| Formula | Space group | Functional | Elastic stiffness coefficient c44 [GPa] | Isotropic Poisson ratio (VRH) | Polycrystalline longitudinal sound velocity [km/s] | Speed of sound (shear waves, polycrystal) [km/s] | Debye temperature from elastic wave velocities [K] |
|---|---|---|---|---|---|---|---|
| trigonal FrK2F3 | P-3m1 | PET-MAD-S 1.6 (machine-learned potential) | 16.36 | 0.309 | 3.291 | 1.731 | 204.3 |